Simulation summary

Experiment gives In0.5Al0.5N (alloy, wurtzite, P63mc) an optical gap of 2.56 eV (film, sputtered on sapphire, degenerate n-type 10^20-10^21 cm-3, Burstein-Moss shifted).
Task: estimate the HSE06 result for ordered In<sub>0.5</sub>Al<sub>0.5</sub>N (P3m1).
Answer: theoretical band-gap energy 1.97 eV

Q: What does PBE give for VIrSn (P2<sub>1</sub>/c)?
A: The volume per atom is 16.6 Å^3/atom.

Q: What does PBEsol give for SrCoO<sub>3</sub> (strontium cobaltate) (Pm-3m) (lattice fixed to that of CaCoO<sub>3</sub>)?
A: The mean nearest-neighbour (NN) spacing is 2.005 Å and the average Sr-site bond length (12 nearest neighbors) is 2.619 Å.

Q: What does r2SCANh give for Si<sub>2</sub>CO<sub>2</sub> (I-4m2)?
A: The theoretical E<sub>g</sub>^dir is 4.079 eV.